Calculated properties

At the r2SCAN+rVV10 level, a neutral Na-on-Zr antisite in NaCuZr2F11 in P-1 (30-atom cell, from the pure elements) (remark: doubtful) shows an E_form of 13.70 eV.
At the SCAN level, a neutral rhodium vacancy defect (v_Rh) in Zr3MoRh2 in P4/mmm (24-atom host supercell, chemical potentials taken from the elemental phases) (remark: doubtful: it includes the strain energy of another functional's geometry) shows an E_form of 2.75 eV.
At the BEEF-vdW level, a neutral In vacancy (next to 1 As and 3 Sb) in InGa2AsSb2 in Pm (24-atom cell, from the pure elements) (remark: doubtful: it includes the strain energy of another functional's geometry) shows an E_form of 1.14 eV.
According to mBEEF, a neutral boron interstitial (B_i) in TiWB2 in Pmc21 (32-atom host supercell, chemical potentials taken from the elemental phases) (remark: doubtful: it includes the strain energy of another functional's geometry) has an E_form of 3.89 eV.
At the r2SCAN+SOC level, a neutral Te vacancy (site 1 of 2) in La5AgTe8 in I-4 (28-atom cell, from the pure elements) (remark: doubtful: it includes the strain energy of another functional's geometry) shows an E_form of 2.69 eV.
According to SevenNet-0 (machine-learned potential), a neutral Si-on-C antisite in Zr4C2SiSn in P-6m2 (32-atom cell, from the pure elements) has an E_form of 2.01 eV.
At the r2SCAN+D3(BJ) level, a neutral sulfur interstitial (S_i) in VSnS3Te in P3m1 (24-atom host supercell, chemical potentials taken from the elemental phases) shows an E_form of 1.38 eV.
At the PBEsol level, a neutral Sc vacancy in Li2ScMnSe4 in P2/m (32-atom cell, from the pure elements) shows an E_form of 5.72 eV.
At the HSE06 level, a neutral silicon-on-germanium antisite defect (Si_Ge) (site 2 of 4) in ordered Sn0.125Ge0.75Si0.125 in Amm2 (32-atom host supercell, chemical potentials taken from the elemental phases) (remark: doubtful: it includes the strain energy of another functional's geometry) shows an E_form of 0.05 eV.
At the HSE06 level, a neutral scandium-on-rhodium antisite defect (Sc_Rh) (14-fold site) in ScRh4Ga3 in R-3m (32-atom host supercell, chemical potentials taken from the elemental phases) (remark: doubtful: it includes the strain energy of another functional's geometry) shows an E_form of 1.51 eV.
At the vdW-DF2 level, a neutral As vacancy in GaBAs2 in I-42d (64-atom cell, from the pure elements) (remark: doubtful: it includes the strain energy of another functional's geometry) shows an E_form of 2.23 eV.
According to PBEsol, a neutral iron vacancy defect (v_Fe) in TbFe4Al8 in I4/mmm (26-atom host supercell, chemical potentials taken from the elemental phases) has an E_form of 1.98 eV.
At the PBEsol level, a neutral Ga vacancy in VNi2Ga in P63/mmc (32-atom cell, from the pure elements) shows an E_form of 2.81 eV.
According to HSE06, a neutral Mg interstitial in Mg4CuGa in C2/c (24-atom cell, from the pure elements) (remark: doubtful: it includes the strain energy of another functional's geometry) has an E_form of 1.08 eV.
At the HSE06 level, a neutral silicon vacancy defect (v_Si) in ordered Sn0.5GeSi1.5N4 in R3m (28-atom host supercell, chemical potentials taken from the elemental phases) (remark: doubtful: it includes the strain energy of another functional's geometry) shows an E_form of 11.38 eV.
According to PBEsol, a neutral cobalt vacancy defect (v_Co) in Co2PtNi2Al3 in Cmmm (32-atom host supercell, chemical potentials taken from the elemental phases) has an E_form of 0.57 eV.
At the HSE06 level, a neutral calcium interstitial (Ca_i) in CaIn2SnO6 in R3 (30-atom host supercell, chemical potentials taken from the elemental phases) (remark: doubtful: it includes the strain energy of another functional's geometry) shows an E_form of 0.69 eV.
At the r²SCAN level, a neutral palladium-on-zinc antisite defect (Pd_Zn) (next to 2 Pd and 10 Zn) in PdZn7 in Fm-3m (32-atom cell, Pd-rich growth conditions) (remark: doubtful) shows an E_form of -1.62 eV.
According to HSE06, a neutral selenium-on-germanium antisite defect (Se_Ge) (site 2 of 3) in Ge3Sb2Se2Te4 in Cm (33-atom host supercell, chemical potentials taken from the elemental phases) (remark: doubtful: it includes the strain energy of another functional's geometry) has an E_form of 1.25 eV.
According to HSE06, a neutral yttrium vacancy defect (v_Y) (next to 1 Ga, 3 Se and 2 Te) in Y4GaTeSe2 in P2/m (32-atom host supercell, chemical potentials taken from the elemental phases) (remark: doubtful: it includes the strain energy of another functional's geometry) has an E_form of 1.84 eV.
According to PBEsol, a neutral aluminum-on-copper antisite defect (Al_Cu) in Cu2ZnAlTe4 in I-42m (32-atom host supercell, chemical potentials taken from the elemental phases) has an E_form of -1.10 eV.
At the HSE06 level, a neutral barium interstitial (Ba_i) in Ba2CaAu in R3m (28-atom host supercell, chemical potentials taken from the elemental phases) (remark: doubtful: it includes the strain energy of another functional's geometry) shows an E_form of 0.08 eV.
At the r2SCAN+D3(BJ) level, a neutral carbon interstitial (C_i) in potassium niobate in Amm2 (30-atom host supercell, chemical potentials taken from the elemental phases) shows an E_form of 5.00 eV.
According to N12, a neutral Te vacancy in AuBi2Te in R-3m (28-atom cell, from the pure elements) (remark: doubtful: it includes the strain energy of another functional's geometry) has an E_form of -0.19 eV.
At the r2SCAN+rVV10 level, a neutral Sn-on-Se antisite (site 5 of 5) in Zr2Sn2S3Se5 in P3m1 (36-atom cell, from the pure elements) shows an E_form of 3.71 eV.
According to r²SCAN, a neutral germanium-on-tin antisite defect (Ge_Sn) (next to 3 C and 1 Ge) in Sn2Si6C5Ge3 in Pm (32-atom host supercell, chemical potentials taken from the elemental phases) has an E_form of -0.40 eV.
At the r2SCAN+SOC level, a neutral gallium vacancy defect (v_Ga) (next to 7 Ga, 2 Ni and 2 Sc) in Sc2CoNiGa10 in P4/mmm (28-atom host supercell, chemical potentials taken from the elemental phases) shows an E_form of 0.92 eV.
At the r²SCAN level, a neutral Kr interstitial in Zr2CuAs4 in P-4m2 (28-atom cell, from the pure elements) shows an E_form of 6.64 eV.
At the PBEsol level, a neutral palladium vacancy defect (v_Pd) in RaPdO3 in P63mc (30-atom host supercell, chemical potentials taken from the elemental phases) shows an E_form of 4.68 eV.
According to SevenNet-0 (machine-learned potential), a neutral palladium interstitial (Pd_i) in palladium(III) oxide in Cmmm (30-atom cell, Pd-rich growth conditions) (remark: doubtful: the cells may differ in a second way, such as a distortion that only some of them made, so their differences needn't come from the stated change) has an E_form of 0.80 eV.
At the PBEsol level, a neutral Cs interstitial in Cs2As3 in Fmmm (30-atom cell, Cs-rich) shows an E_form of 0.42 eV.
According to r2SCAN+rVV10, a neutral nickel vacancy defect (v_Ni) in Rh2NiAl3 in P4/mmm (24-atom host supercell, chemical potentials taken from the elemental phases) has an E_form of 1.21 eV.